AlVO4 (aluminium orthovanadate) (Cmcm), (1 1 0) face, thickness t = 13.6 Å by WC -> ionization potential 7.77 eV
delafossite copper indium oxide, indium-site erbium, substitution level 1/7 by r2SCAN -> net spin moment of the cell 3 μB, largest spin moment on one atom 2.939 μB
PdAuSn (I4mm), (110) surface, 7.5 Å film by HSE12s (remark: doubtful) -> work function 4.55 eV
wolframite-type scandium orthotantalate, tantalum-site iridium, with 25% iridium by r2SCAN -> net spin moment of the cell 2 μB